Calculated properties

r2SCAN and r2SCAN+rVV10 predicts that CdBr2 [P63mc] has a largest linear electro-optic coefficient of 0.32 pm/V, a max. electro-optic FOM (n³r) of 2.28 pm/V and a highest n³r normalized by the relative permittivity in the field direction of 0.41 pm/V.